Computed values

When Ge substituting for Y paired with Hf substituting for Y in cubic Y2O3 (charge -1, spin 1/2, on the Y site with 6 O at a mean 2.28 Å and the Y site with 6 O at a mean 2.28 Å, about C1 symmetry, nucleus: Y with 6 O at 2.27 to 2.33 Å, 3.3 Å from the atom with the most spin) is calculated with DD-PBE0 on HSE06 geometries, the Voronoi spin population of the atom is 0.054 electrons. When an O atom (neighbours Zn at 2.00 Å (which has 4 O), Zn at 2.02 Å (4 O), In at 2.20 Å (6 O), In at 2.50 Å (5 O)) in amorphous In-Ga-Zn oxide (In:Ga:Zn = 5:1:6) (defect-free, quenched sample 6, 1 eV broadening, energy scale calibrated to ZnO's measured peak) is calculated with r²SCAN with half a core hole (remark: not checked against measurements; a learned potential made the glass), the X-ray absorption cross-section σ at O K-edge peak 1 of 3 is 1.35 Mb, the O K-edge absorption cross section at the 2nd of 3 peaks is 0.88 Mb and the σ_abs at the 3rd of 3 O K-edge peaks is 0.48 Mb. We ran DD-PBE0 on HSE06 geometries on Ag substituting for Zn paired with Mg substituting for Zn in wurtzite ZnO (charge +1, spin 1, about C1 symmetry, nucleus: Ag with 4 O at 2.08 to 2.13 Å, part of the defect and with the most spin) and found that its Voronoi spin population of the atom is 0.604 electrons. When Sn impurity in NbN (space group No. 187) (rich limits set by the pure elements or spontaneous vacancies, ignoring other compounds) is calculated with optB86b-vdW on r²SCAN geometries (remark: the same calculation in r2SCAN missed its lab check), the equilibrium E_a for Nb-vacancy-assisted diffusion from the ground-state site, Nb-rich is 6.55 eV and the equilibrium activation energy for diffusion by the Nb vacancy mechanism, relative to its most stable site (N-rich limit) is 3.88 eV. When Mn diffusion along the (11-22)[1-100] symmetric tilt grain boundary in hcp Ru is calculated with DFT (PBEsol) (remark: the same calculation in r2SCAN missed its lab check), the ΔE for moving the solute from its most stable bulk Ru site to the segregation site (negative = downhill) is 0.02 eV. We ran HSE06 hybrid DFT on the O vacancy paired with the O vacancy in ZrHfO4 (space group No. 7) (on the O site with 2 Hf + 1 Zr neighbours at a mean 2.11 Å and the O site with 2 Hf + 2 Zr neighbours at a mean 2.19 Å, net spin 1 μB at charge +3 and 0 μB at charge +2, in a metastable form at charge +3) (remark: one charge is never the lowest (negative U); the pair isn't bound at some charges; the host also self-traps holes; such barriers missed their lab check, and real ones can be far lower) and found that its classical hole trapping barrier from configuration-coordinate potential energy curves, defect charge +2 before capture is 1.77 eV and its Marcus-theory energy barrier to hole capture, initial charge +2 is 1.66 eV. When an ordered monolayer of the phosphonic acid C18H39O3P (R-PO(OH)2 → RPO3H* + ½ H2, R = octadecyl) on bare β-Mo2N(001) (3.69 molecules per nm², 2 per cell) is calculated with optB88-vdW on rev-vdW-DF2 geometries (remark: not checked against measurements; r2SCAN+rVV10's magnetism here may be an artefact; the uncoated surface has a lower, rebuilt form; protons moved, so the layer isn't quite the equation's product), the energy change per molecule on reaction of the gas with the uncoated surface (negative if energy is released) is -5.31 eV. We ran LAK on r²SCAN geometries on an O atom (bonded to 3 Ga; 3.66 Å from the defect) at an O vacancy (charge 0; the missing O was bonded to 3 Ga; nearest metals Ga at 1.4 Å, Ga at 1.6 Å, Ga at 2.8 Å, Ga at 3.2 Å and Ga at 3.4 Å) in amorphous In-Ga oxide (In:Ga = 1:5) (remark: such values missed their lab check; a learned potential made the glass) and found that its ¹⁷O quadrupolar coupling constant C_Q is 5.61 MHz. We ran DD-r²SCAN on Mg on Si's site next to a vacancy of O in α-quartz SiO2 (space group P3221) (net spin 0 μB at charge +2 and 1 μB at charge +1, in a metastable form at charge +1) (remark: it has rearranged away from the named sites; a lower electronic state was found; an unsure charge correction; such values missed their lab check) and found that its vertical emission energy for radiative capture of an electron by the defect in charge state +2 is 1.94 eV and its vertical photoionisation energy for hole release from charge state +2 is 8.64 eV. We ran ωB97M-V//ωB97X-D3(BJ) on gaseous CoCp(C2Me2) (name: (2-butyne)(cyclopentadienyl)cobalt) (remark: a ground state's spin is unsure) and found that its E(anion, optimized) − E(anion, neutral geometry) is -0.23 eV. We ran r2SCAN meta-GGA on a Zn atom (bonded to 4 O; 3.64 Å from the defect) at interstitial H (charge -1; as a hydroxyl; nearest metals Ga at 2.3 Å, Ga at 2.3 Å, Zn at 3.0 Å, Ga at 3.0 Å and Ga at 3.1 Å) in amorphous oxide of Ga and Zn in the atomic ratio 5:1 (remark: not checked against measurements; a learned potential made the glass; the structure isn't a minimum in HSE06; metals trap two of the electrons; without the cell's charged background, about 0.2 eV higher per unit of positive charge; with the core hole its sign may differ) and found that its initial-state Zn 1s core-level binding energy shift relative to the Zn average in the defect-free film is 0.40 eV and its initial-state chemical shift of the Zn 1s XPS binding energy from the same atom's defect-free value is 0.13 eV. When the reaction Ti-O + HF → Ti-F + H-O of one molecule with one Ti-O bond in amorphous SrTiO3 (at one 1.8 Å bond picked as typical, with the attacked Ti bonded to 4 O, and the leaving O to 1 Ti and 4 Sr at angles of 83°, 86°, 106° and 120° to the bond) is calculated with r²SCAN+rVV10 (remark: a learned potential made the glass; other bonds change too; the molecule falls apart with no barrier; the attacked bond doesn't fully break), the zero-point energy correction to the reaction energy (relative to the free gas and the empty glass) is 0.11 eV. When a substitutional chlorine impurity (Cl_O) in an amorphous oxide of In and Zn in the atomic ratio 1:5 (mean over sites) is calculated with DD-PBE0 (remark: a learned potential made the glass; not checked against measurements; a lower hop is often missed; one hop doesn't show how mobile it is; the sites that gave a value needn't be typical), the lowest Cl hopping barrier, q = +1 is 1.23 eV. When ligand loss from adsorbed Ir(cyclo[C(CH2CH2)CHCHCHCH])(chd) to give Ir(chd)* and cyclo[C(CH2CH2)CHCHCHCH]* on Ir(100) (chd: 1,3-cyclohexadiene) is calculated with optB88-vdW//rev-vdW-DF2 (remark: this method puts whole depositions too far uphill; an adsorbate's ring lies on the surface, and has nearly left its metal), the reaction energy for separately adsorbed reactants and products is -0.52 eV. When Au on Ge's site in diamond-cubic Ge (space group Fd-3m) (at the measured lattice, charge 0, spin 1/2, about Cs symmetry, nucleus: Ge with 4 Ge at 2.43 to 2.46 Å, 4.73 Å from the atom with the most spin, mean of 2 alike) is calculated with HSE06 hybrid DFT (remark: sensitive to the k-mesh; rough, as it's sensitive to the k-mesh; the isotropic part lacks core polarization), the isotropic ⁷³Ge hyperfine constant is -5.96 MHz and the anisotropic ⁷³Ge hyperfine coupling constant b (A∥ = a + 2b) is -1.13 MHz. We ran r2SCAN meta-GGA on an O atom (neighbours Ga at 1.86 Å (which has 4 O), Ga at 1.88 Å (4 O), Ga at 1.96 Å (5 O); 2.95 Å from the defect) at an O vacancy holding one H (charge -1; as H on metal; the missing O was bonded to 3 Ga; nearest metals Ga at 1.9 Å, Ga at 2.1 Å, Ga at 2.4 Å, Ga at 2.7 Å and Ga at 3.4 Å) in amorphous oxide of In and Ga in the atomic ratio 1:2 (remark: not checked against measurements; a learned potential made the glass; it may ionize in a larger cell; metals trap two of the electrons, and in HSE06 such forms are almost never as stable as charge +1; without the cell's charged background, about 0.2 eV higher per unit of positive charge; with the core hole its sign may differ) and found that its initial-state O 1s core-level binding energy shift relative to the O average in the defect-free film is 0.50 eV and its initial-state chemical shift of the O 1s XPS binding energy from the same atom's defect-free value is 0.77 eV. When a lattice Si atom given an initial recoil energy in Si2N2O (sinoite structure, axes c < b < a, bonded to 3 N and 1 O, 200-atom cell at 0 K, kicked about 3° off the line of one of its bonds, towards that neighbour, 3° from pointing at a bonded neighbour, 97° from the c axis, on a line that passes 0.1 Å from the O atom 1.6 Å ahead, one trajectory after a recoil of 32.6 eV) is calculated with r²SCAN molecular dynamics, the ΔE_pot at 3.76 fs (relative to the pristine crystal) is 11.80 eV, the ΔE_pot at 5.34 fs (relative to the pristine crystal) is 14.73 eV, the ΔE_pot at 7.78 fs (relative to the pristine crystal) is 11.74 eV, the ΔE_pot at 10.8 fs (relative to the pristine crystal) is 12.57 eV, the ΔE_pot at 16.1 fs (relative to the pristine crystal) is 12.54 eV and the ΔE_pot at 24.28 fs (relative to the pristine crystal) is 15.41 eV. We ran r2SCAN meta-GGA on an O atom (bonded to 4 Zn; 2.00 Å from the defect) at interstitial H (charge -1; as a hydroxyl; nearest metals Zn at 2.2 Å, In at 2.5 Å, Zn at 2.5 Å, Zn at 2.6 Å and Zn at 2.7 Å) in amorphous oxide of In and Zn in the atomic ratio 1:2 (remark: such values missed their lab check; a learned potential made the glass; it may ionize in a larger cell; metals trap two of the electrons, and in HSE06 such forms are almost never as stable as charge +1; includes a lasting rearrangement of the glass) and found that its ¹⁷O quadrupolar coupling constant C_Q is -3.07 MHz and its EFG asymmetry parameter η is 0.61. We ran HSE06 at r²SCAN's lattice on Mg on Hf's site next to Si on Hf's site in HfO2 (space group Pca21) (charge -3, C1 symmetry, local vibrational mode: the highest of 2, mainly a stretch of O-Si) (remark: its lab check passed, but had no case like this) and found that its harmonic frequency ω is 848 cm⁻¹. When Pca2₁ HfO2 with 6.25% Lu on cation sites, compensated by vacancies on 1.56% of O sites (clamped to the polar phase's (111) plane at 0% biaxial strain, in its own lowest orientation, one quasi-random Hf30Lu2O63 cell) is calculated with r²SCAN+rVV10 (remark: not checked against measurements), the smallest pseudocubic lattice constant is 5.029 Å, the second-longest pseudocubic lattice parameter is 5.074 Å and the long-axis lattice parameter of the pseudocubic cell is 5.234 Å. When interstitial O near the interface of SiO2 on 4H-SiC(11-20) (1.7 Å into the 4H-SiC from interface 2, bonded to 3 Si at charge +2, bonded to 1 C + 1 Si at charge -2) is calculated with HISS (remark: one site in one model; a metastable level in HSE06; includes a wider rearrangement of the stack; the defect moves or rebonds away from this site; the same calculation in HSE06 missed its lab check), the Fermi level above the 4H-SiC VBM at which charge states +1 and 0 have equal formation energy is 0.55 eV. We ran r²SCAN+rVV10 on a C atom (in C9H17N2Zr; bonded to 3 H and N; one of 4 alike) of the adsorbed product of the step O-H* + ZrCp(NMe2)3 → O-Zr(C5H5)(NMe2)2* + HNMe2 on amorphous Ta2O5 with 4.7 OH groups/nm² (coverage 0.79 per nm²) (remark: one small patch, and a learned potential made the glass; the surface is metastable, as it has a lower form; the product may have lower forms) and found that its d_min(C–H) is 1.09 Å, its maximum bond distance r_max(C–H) is 1.10 Å, its C–N bond length is 1.44 Å and its height along the surface normal, measured from the adsorbate-free slab's topmost heavy atom is 3.9 Å. When an O atom (bonded to 2 In and 1 Ga; 2.98 Å from the defect) at interstitial H (charge +1; as a hydroxyl; nearest metals Ga at 2.5 Å, In at 2.5 Å, In at 2.6 Å, In at 2.6 Å and In at 3.1 Å) in amorphous oxide of In and Ga in the atomic ratio 3:1 is calculated with HSE06 on r²SCAN geometries (remark: such values missed their lab check; a learned potential made the glass), the ¹⁷O quadrupolar coupling constant C_Q is 5.73 MHz. We ran HISS on a Si vacancy decorated with 3 H atoms near the interface of Si2N2O on Si(001) (3.5 Å into the Si from interface 1) (remark: one site in one model; a broken-symmetry spin state; includes a wider rearrangement of the stack; not checked against measurements) and found that its total detachment energy of 3 H to free atoms at unchanged charge state 0 is 10.54 eV. When one CO2 molecule in As2Se3 (amorphous) is calculated with r²SCAN+rVV10 (remark: not checked against measurements; a learned potential made the glass), the E(host + gas) − E(host) − E(free gas) at the most stable site (median of 5 cells) is -0.29 eV and the ZPE-corrected solution energy at the most stable site (relative to the free gas, negative if bound, median of 5 cells) is -0.27 eV. When Cl trapped at a vacancy of C in TiC (space group Fm-3m) is calculated with PBEsol on rescaled r²SCAN geometries (remark: not checked against measurements; the lowest interstitial has a host atom off its site, which may take a high barrier to reach), the log10 of the vacancy concentration per host atom required to trap 50% of the Cl at 100 °C is -48.4, the log10 of the vacancy concentration per host atom required to trap 50% of the Cl at 400 °C is -26.3 and the log10 of the vacancy concentration per host atom required to trap 50% of the Cl at 800 °C is -16.1. When a (111) slab of InSb (space group No. 216) (18.9 Å slab, with a stepped cut in a cell of 9.27 × 9.27 Å at 60°, on one of the slab's two faces, for the Sb atom 0.11 Å below the outermost atom) is calculated with r2SCAN meta-GGA (remark: may depend on the slab's thickness), the q_Bader is -0.61 e and the d_min(Sb-In) is 2.879 Å. We ran r²SCAN+rVV10 on Ru(EtCp)2 adsorbed on bare NiSi(010), in the setting Pnma, whose b is the shortest axis (coverage 0.44 per nm², intact) (remark: partly dissociated, with a bond stretched by over 18%; the thin slab distorts; the surface is metastable, as it has a lower form) and found that its total Bader charge summed over the adsorbate atoms, net of nuclear charge is -0.70 e and its ΔΦ is -0.75 eV. When a free-standing 1.19 nm thick (110) film of ScAl (space group Pm-3m) (5 atomic layers) is calculated with PBEsol on rescaled r²SCAN geometries (remark: this method missed its lab check on elements' work functions), the work function is 3.81 eV. When O vacancy in amorphous In–Si–Zn–O with a cation ratio In:Si:Zn of 3:1:2 (23 sampled sites that can trap electrons, Fermi level at the conduction band minimum) is calculated with DD-PBE0 (remark: a learned potential made the glass; not checked against measurements), the fraction of sites with stable charge state 0 is 74 % and the fraction of sites with stable charge state +2 is 26 %. We ran RPBE on Sn at the coherent Ir(111)/Ru(0001) interface (one solute atom per 0.77 nm², matched at 1:1 surface cells, rotated by 0°, Ru strained by 0.5% and 0.5%) (remark: the same calculation in r2SCAN missed its lab check; an idealized interface, with no sites tried inside the Ru; the conductor would break within itself first) and found that its Rice-Wang embrittlement energy per solute atom, signed negative for embrittlers and positive for cohesion enhancers, solute ending up on the Ru fracture surface is -1.78 eV. We ran r2SCAN meta-GGA on substitutional O in C (space group No. 227) (net spin 1 μB at charge +1 and 0 μB at charge 0) (remark: the spin is unsure; may be a broken-symmetry spin state; this method missed its lab check) and found that its (+/0) charge transition level above the VBM is 1.49 eV and its donor ionization energy (+/0) is 2.87 eV.